Simulation summary

## gaseous Co(tBu-dad)2⁻, triplet, anion of: bis(1,4-di-tert-butyl-1,4-diazabutadiene)cobalt
ωB97X-D3(BJ) results
shortest center-to-ligand Co-N distance: 1.951 Å
longest Co–N distance from the central atom to a ligand: 2.036 Å
minimum bond angle θ(N–Co–N): 82 degrees
largest nitrogen–cobalt–nitrogen bond angle: 124 degrees